## tetragonal Ti2Co3Al in P4/mmm
HSE06 hybrid DFT results
remark: doubtful: it includes the strain energy of another functional's geometry
formation energy: -0.56 eV per atom

## cubic PuAl2 in Fd-3m
DFT-LDA results
remark: not the ground state
formation energy: -0.38 eV per atom
experimental value: formation enthalpy -140 kJ/mol